Simulation summary

DFT (PBEsol) predicts that PbSc₂S₄ [Pnma, No. 62] (biaxially strained by -1.2% in the (001) plane) has a strain energy of 2.511 meV per atom and a mean in-plane stress σ∥ (positive = tensile) of -1.556 GPa.

DFT (PBEsol) gives theta-CuGa₂ [P4/mmm, No. 123] a crystal density of 6.983 g/cm3, an average nearest-neighbor distance ⟨dNN⟩ of 2.503 angstrom, a lattice parameter along the a axis of 4.108 angstrom, a unit-cell edge length c of 2.861 angstrom and a mean distance between the gallium site and the 4 closest atoms of 2.503 angstrom. As measured, it has a = 2.83, c = 5.839 Å (θ, tetragonal).

DFT (r2SCAN) gives GaIn₄PAs₄ [I4mm, No. 107] a density of states within about 0.2 eV of the Fermi energy of 0.519 states/eV per atom.

DFT-LDA predicts that SiTeBr₂ [C2/m, No. 12] has a calculated band gap of 0.0 eV.

DFT (PBE) gives Au₆AgRbS₄ [Cm, No. 8] a mean distance between the silver site and the 12 closest atoms of 3.401 angstrom.

SCAN gives Hf₃CN₂ [P2₁/m, No. 11] (biaxially strained by +2% in the (001) plane) a calculated band gap of 0.0 eV.

DFT (r2SCAN) gives YRbTe₂ [P6₃/mmc, No. 194] a calculated band gap of 1.7 eV.

PBE0@PBE predicts that HgCd₂F₆ [P-3m1, No. 164] has a calculated lowest direct bandgap of 4.730 eV.